Calculated properties

Q: What does r2SCAN give for the Y-Cu-Zn compound Y3Cu4Zn2 (C2/m)?
A: The unscreened plasma energy of free electrons is 4.88 eV, the least unscreened plasma energy over polarisations is 4.20 eV, the lowest plasmon is 12.74 eV, the plasmonic quality −ε1/ε2 at 633 nm is 1.7, the sunlight absorbed by an opaque piece is 27 % and the daylight through a 10 nm film is 47 %.

Q: What does r2SCAN give for the Nb-Pd-Zn compound NbPd9Zn2 (P4/mmm)?
A: The unscreened plasma energy of free electrons is 3.80 eV, the least unscreened plasma energy over polarisations is 2.72 eV, the plasmonic quality −ε1/ε2 at 633 nm is 0.15, the sunlight absorbed by an opaque piece is 37 %, the daylight through a 10 nm film is 14 % and the width of hyperbolic range is 0.00 eV.

Task: estimate the r2SCAN result for the magnesium palladium phosphide MgPd5P2 (Immm).
Answer: unscreened plasma energy of free electrons 4.32 eV, least unscreened plasma energy over polarisations 3.90 eV, lowest plasmon 17.69 eV, plasmonic quality −ε1/ε2 at 633 nm 0.32, sunlight absorbed by an opaque piece 40 % and daylight through a 10 nm film 35 %

Task: estimate the r2SCAN result for NiAsP (P21/c).
Answer: unscreened plasma energy of free electrons 3.06 eV, least unscreened plasma energy over polarisations 2.82 eV, lowest plasmon 21.29 eV, sunlight absorbed by an opaque piece 45 %, daylight through a 10 nm film 14 % and width of hyperbolic range 0.00 eV